an isolated S⁰–Mo⁰ atom pair (lowest electronic state found, relative to the separate atoms) was studied in scalar-relativistic LDA (remark: not checked against measurements), where its interaction energy (0.2 Å apart) equals 12013.1 eV, its interaction energy (0.25 Å apart) equals 7349.1 eV, its interaction energy (0.3 Å apart) equals 4820.1 eV, its interaction energy (0.35 Å apart) equals 3353.2 eV, its interaction energy (0.4 Å apart) equals 2386.6 eV and its interaction energy (0.45 Å apart) equals 1698.6 eV.

Within r2SCAN, Au diffusion via vacancies in HfN (#225) (on Hf's site, paired with a vacancy of Hf) (remark: not checked against measurements) is found to have a solute-vacancy binding energy (positive if they attract) of 1.03 eV.

Within PBEsol + Landauer transport, a (110) twin grain boundary in MnP-type NiSi decorated with interstitial F atoms (1.47 solute atoms per nm²) (remark: the same calculation in r2SCAN missed its lab check on pure metals' clean boundaries) is found to have a specific resistance added to the clean boundary's of 0.44 fΩ m², a specific resistance of 1.58 fΩ m², a mean electron reflection probability of 49.4 % and a Landauer conductance per area of 0.3123 ×10¹⁵ S/m².

Glide on (0001) with slip vector 1/3[1-100] in Zn (#194) was studied in LDA on r2SCAN geometries (remark: not checked against measurements), where its unstable stacking fault energy (relaxed only along the normal) equals 161 mJ/m² and its fault energy after the whole slip (relaxed only along the normal) equals 131 mJ/m².

adsorbed OH on clean MgO(100) (coverage 0.71 per nm², intact) was studied in r2SCAN+rVV10 (remark: not checked against measurements), where its adsorption energy (negative if bound) equals -1.17 eV.

Within a collision-limit estimate on ωB97M(2)//PBE0-D3(BJ), the gas-phase reaction MoCl4(PMe3)2 → MoCl4(PMe3) + PMe3 (remark: not checked against measurements) is found to have a log10 of an upper bound on the high-pressure rate constant in s⁻¹ (200 °C) of 3.4, a log10 of an upper bound on the high-pressure rate constant in s⁻¹ (300 °C) of 6.0 and a log10 of an upper bound on the high-pressure rate constant in s⁻¹ (400 °C) of 7.7.

a regular Zn-O bond near the interface of amorphous Al2O3 on amorphous InGaZn4O7 (0.2 Å into the amorphous Al2O3 from interface 1, total charge 0, reaction: Zn-O + H2 → Zn-H + H-O) was studied in r2SCAN (remark: one path at one site in one model; not checked against measurements), where its energy of the initial state relative to the neutral site alone and H2 in the gas equals 0.62 eV, its energy of the transition state relative to the neutral site alone and H2 in the gas equals 2.26 eV and its energy of the final state relative to the neutral site alone and H2 in the gas equals 1.90 eV.

C_O defect in a free-standing BiOCl monolayer was studied in dielectric-dependent range-separated hybrid r2SCAN (remark: a further charge may be stable), where its most stable charge with Fermi level in mid gap equals 2 e, its highest stable charge equals 2 e and its lowest stable charge equals -2 e.

gaseous Zr(NMe2)(OH)2 (name: (dimethylamido)dihydroxozirconium) was studied in B2GP-PLYP-D3(BJ)//ωB97X-D3(BJ) (remark: not checked against measurements), where its vertical ionization energy equals 5.92 eV, its adiabatic ionization energy equals 5.83 eV and its vertical electron affinity equals 0.17 eV.

Within r2SCAN+rVV10, a vacancy of oxygen at the 180-degree domain wall on (100) in polar orthorhombic (Pca21) ZrO$_2$ (with the tetragonal pattern reversed and the polar layers in register, charge 0, defect at (0.25, 0.75, 0.25) of the non-polar parent's cell, 3-fold O site, one defect per 51 Å² of wall, wall moving with oxygen crossing the cation plane) (remark: not checked against measurements; the wall slides freely from some places) is found to have a highest overall climb for the wall to pass the defect (easier direction) of 0.405 eV and a highest overall climb for the wall to pass the defect (harder direction) of 0.439 eV.

Within r2SCAN, an O atom (bonded to 2 In and 1 Ga; 3.35 Å from the defect) at an O vacancy holding one H (charge -1; as H on metal; the missing O was bonded to 3 In and 1 Ga; nearest metals In at 1.7 Å, Ga at 2.2 Å, In at 2.2 Å, Ga at 2.5 Å and Ga at 3.5 Å) in amorphous InGaO_x (In/Ga = 2/1) (remark: not checked against measurements; a learned potential made the glass; metals trap two of the electrons, and in HSE06 such forms are almost never as stable as charge +1; without the cell's charged background, about 0.2 eV higher per unit of positive charge; with the core hole its sign may differ) is found to have an initial-state O 1s binding-energy shift (relative to its element's mean in the defect-free film) of -0.07 eV and an initial-state O 1s binding-energy shift (relative to the same atom without the defect) of 0.32 eV.

Within PBEsol (partly with r2SCAN force constants) + T-matrix and Boltzmann transport, interstitial P in 4H-SiC (P63mc) (4H polytype, charge +3, no free-carrier scattering, averaged over directions) (remark: the same calculation in r2SCAN missed its lab check on dopants that give free carriers; the defect's scattering is probably a little low; from a small supercell, whose images affect the defect strongly; the force constants are rough) is found to have a lattice thermal conductivity at 300 K (1e17 defects/cm³) of 425 W/(m K), a lattice thermal conductivity at 300 K (1e18 defects/cm³) of 419 W/(m K), a lattice thermal conductivity at 300 K (1e19 defects/cm³) of 374 W/(m K), a lattice thermal conductivity at 300 K (1e20 defects/cm³) of 237 W/(m K) and a lattice thermal conductivity at 300 K (1e21 defects/cm³) of 107 W/(m K).

Within ωB97M-V//ωB97X-D3(BJ), the gas-phase dissociative ionization e⁻ + SiH3(nPr) → SiH2(nPr)⁺ + H + 2 e⁻ (remark: not checked against measurements) is found to have a thermochemical threshold energy at 0 K of 10.74 eV.

An O atom (bonded to 2 In and 2 Zn; 2.98 Å from the defect) at interstitial H (charge +1; as a hydroxyl; nearest metals Zn at 2.4 Å, In at 2.5 Å, Zn at 2.5 Å, In at 2.6 Å and In at 2.6 Å) in amorphous multicomponent oxide with In, Ga and Zn cations in a mole ratio of 4:2:3 was studied in HSE06 on r2SCAN geometries (remark: such values missed their lab check; a learned potential made the glass), where its quadrupole coupling C_Q of ¹⁷O equals -3.12 MHz.

Within B2GP-PLYP-D3(BJ)//ωB97X-D3(BJ), the IO + H⁻ channel of DEA to gaseous HOI (remark: not checked against measurements) is found to have a thermochemical threshold energy at 0 K of 3.64 eV.

A Ga atom (bonded to 5 O; to 4 O without the defect; 2.45 Å from the defect) at interstitial H (charge -1; as a hydroxyl; nearest metals Ga at 2.4 Å, Ga at 2.6 Å, Zn at 2.9 Å, In at 2.9 Å and Zn at 3.0 Å) in amorphous-phase InGaZnO$_4$ was studied in HSE06 on r2SCAN geometries (remark: such values missed their lab check; a learned potential made the glass; it may ionize in a larger cell; metals trap two of the electrons, and in HSE06 such forms are almost never as stable as charge +1; includes a lasting rearrangement of the glass), where its quadrupole coupling C_Q of ⁷¹Ga equals -20.9 MHz.

Within r2SCAN, a Zn atom (bonded to 4 O; 3.00 Å from the defect) at interstitial H (charge -1; as H on metal; nearest metals Zn at 1.6 Å, Zn at 1.9 Å, In at 2.7 Å, Zn at 2.9 Å and Zn at 2.9 Å) in amorphous InZnO_x (In/Zn = 1/3) (remark: such values missed their lab check; a learned potential made the glass; usually not the lowest form at this charge; includes a lasting rearrangement of the glass) is found to have a quadrupole coupling C_Q of ⁶⁷Zn of -13.9 MHz and a field-gradient asymmetry η of 0.55.

the gas-phase dissociative electron attachment e⁻ + SeMe2 → SeMe + CH3⁻ was studied in r2SCAN-D4//ωB97X-D3(BJ) (remark: not checked against measurements), where its thermochemical threshold energy at 0 K equals 2.57 eV.

splitting of cyclo[CH(SiH$_2$)CHCHCHCH]* into cyclopentadienyl* and SiH$_2$* on C54-type TiSi$_2$(111) with Si termination was studied in harmonic transition-state theory on rev-vdW-DF2 (remark: this method missed its lab check on barriers; the surface itself rearranges), where its log10 of the backward rate constant in s⁻¹ (300 °C, per site at unit coverages) equals 7.0.

the reaction Ru(C2H4)Cp(CO)2* → RuCp(CO)2* + C2H4* on Ru(10-11) was studied in rev-vdW-DF2 (remark: DFT didn't follow the whole path), where its Ru-C distance in the transition state (breaking bond) equals 2.11 Å, its magnitude of the transition state's imaginary frequency (rigid slab) equals 179 cm-1, its net Bader charge on the adsorbate in the transition state equals -1.18 e and its zero-point correction to the forward barrier equals -0.12 eV.

Within optB88-vdW//rev-vdW-DF2, SiClI3 adsorbed on Si-terminated ZrSi2(021) (axes c < a < b) (remark: the same calculation in rev-vdW-DF2 missed its lab check; some starts fell apart, so it may be short-lived) is found to have an adsorption energy (negative if bound) of -0.94 eV and a formation energy (against HCl(g), SiH4(g), HI(g) and H2(g)) of -3.77 eV.

interstitially incorporated Ru in amorphous Hf$_2$Si$_2$O$_5$N$_2$ (charge 0, mean over cells' lowest sites) was studied in r2SCAN+rVV10 on r2SCAN geometries (remark: not checked against measurements; a learned potential made the glass; an electronic state is unsure), where its solution energy (against bulk Ru) equals 2.66 eV and its solution energy (against a free Ru atom) equals -4.01 eV.

Within r2SCAN, GaN (space group P63mc) doped with 2.7×10²¹ cm⁻³ Sn (6.25% of the Ga sublattice) (periodic array of neutral dopants, at the undoped r2SCAN lattice, no spin-orbit coupling) (remark: the same calculation in HSE06 missed its lab check) is found to have a calculated change in the band gap on doping (between the host-like band edges) of -0.251 eV.

The In$_\text{Si}$–v$_\text{Si}$ complex in diamond cubic Si (#227) (charge -2, spin 1/2, about C2h symmetry, nucleus: Si with 4 Si at 2.35 to 2.36 Å, 3.92 Å from the atom with the most spin, mean of 4 alike) was studied in HSE06 (remark: rough, as it's sensitive to the k-mesh; the isotropic part lacks core polarization), where its isotropic ²⁹Si hyperfine coupling a equals -8.45 MHz and its axial ²⁹Si hyperfine coupling b (A∥ = a + 2b) equals -2.07 MHz.